Simulation summary

compound & space group & system & functional & remark & result \\
\hline
Ba2LuBiO6 & C2/m & - & sX-LDA & - & calculated band gap 3.41 eV \\
Sr$_3$CaAu$_6$Ag$_2$ & F222 & P = 0.5 GPa & GGA-PBEsol & - & volume 23.9 Å³ per atom \\
CuCoS$_2$ & P6$_3$/mmc & - & PBEsol+DMFT & - & largest lasting moment of a d shell in the paramagnet 0.038 μB; largest instantaneous moment of a d shell 1.263 μB \\
NaLaZr2O6 & P4/mmm & - & MS2 & - & calculated smallest direct gap 3.667 eV \\
HfZrCo$_2$Zn$_2$ & Amm2 & - & PET-OMat-S (machine-learned potential) & - & lowest optical phonon at the zone centre (negative if imaginary) 119.1 cm⁻¹ \\
Ni$_4$Mn$_3$Fe & I4/mmm & - & r²SCAN-L & - & density of states within about 0.2 eV of the Fermi level 0.615 states/eV per atom; spin polarisation near the Fermi level -49.07 %; largest spin moment on one atom 3.527 μB \\
TiVGe2Si2 & F222 & - & DFT-LDA & - & calculated band gap 0.00 eV \\
Ti$_2$FePt & P4/mmm & - & GGA-PBEsol & - & volume 13.8 Å³ per atom \\
NbNiSi$_3$ & Cmmm & -1.6% uniaxial strain parallel to [001] & HISS & - & density of states within about 0.2 eV of the Fermi level 0.392 states/eV per atom; energy relative to the unstrained cell 2.758 meV/atom; uniaxial stress, positive in tension -3.824 GPa \\
ordered Sr$_{0.5}$Ca$_{0.5}$P$_2$ & C2 & - & HISS+SOC & - & volume 22.8 Å³ per atom \\
Zn2Cd2S2SeTe & Amm2 & - & mBJ & - & calculated band gap 1.92 eV \\
LaBi4ScO9 & Cm & - & GGA-PBEsol & - & hole mass (harmonic mean over directions) 1.308 m_e \\
C$_7$H$_8$N$_4$S & P2$_1$ & - & DFT-LDA & - & hole mass (harmonic mean over directions) 3.814 m_e \\
HfZrCu$_2$Ga$_2$ & P$\bar{6}$m2 & +0.5% uniaxial strain parallel to [0001] & r²SCAN & - & density of states within about 0.4 eV of the Fermi level 0.622 states/eV per atom; energy relative to the unstrained cell -0.011 meV/atom; uniaxial stress, positive in tension 0.520 GPa \\
Li$_2$ReCl$_6$ & P$\bar{3}$1m & - & HSE & not the ground state & largest spin moment on one atom 2.142 μB \\
Ga$_2$AlN$_2$P & P3m1 & P = 10 GPa & rMS-RPBEl & - & density of states within about 0.2 eV of the Fermi level 0.089 states/eV per atom \\
Pt$_3$PdSe$_8$ & R$\bar{3}$m & - & r²SCAN & - & density of states within about 0.4 eV of the Fermi level 0.132 states/eV per atom \\
HgZn$_5$S$_4$Te$_2$ & R3 & - & PET-OMat-S (machine-learned potential) & - & formation energy -0.56 eV per atom \\
Rh$_5$Ni & Cmmm & same cell size and shape as Rh$_5$Pt & SevenNet-0 (machine-learned potential) & - & bulk modulus 202 GPa \\
Pd$_6$In & R$\bar{3}$ & - & PET-OMat-S (machine-learned potential) & without LO-TO splitting & highest zone-center phonon 185 cm⁻¹ \\
CuAl$_3$P$_2$Te$_2$ & P$\bar{4}$m2 & - & SCAN+rVV10 & - & volume 23.3 Å³ per atom \\
MgSn5Se6 & C2/m & +1.8% shear strain between [100] and [010] & r²SCAN & - & energy relative to the unstrained cell 0.619 meV/atom; shear stress 0.448 GPa \\
Sr$_2$Cu$_2$Al & R$\bar{3}$m & - & GGA-PBEsol & - & lowest optical phonon at the zone centre (negative if imaginary) 37.98 cm⁻¹ \\
MgVRh2 & Fm-3m & - & BLYP & - & magnetic moment 0.22 μB per atom \\